First-principles data

At the transition-state theory on r2SCAN+rVV10 (no better than guessing on published processes) level, the initial uptake of dicarbonyl(methylcyclopentadienyl)(nitrosyl)molybdenum with no inhibitor on clean Mo(110) vs. AlN(0001) with 75% of the top-layer Al atoms capped by NH2 and the other 25% by NH3 (precursor pressure of 10 Pa) (remark: this method missed its lab check on sticking probabilities; first steps on ideal surfaces, not a film's selectivity; this approach missed its lab check on selectivity; uptake on Mo(110) may be too high) shows a log10 of the uptake selectivity for Mo(110) over AlN (ratio of rates) at 150 °C of 17.9, a log10 of the uptake selectivity for Mo(110) over AlN (ratio of rates) at 250 °C of 15.5 and a log10 of the uptake selectivity for Mo(110) over AlN (ratio of rates) at 350 °C of 13.8.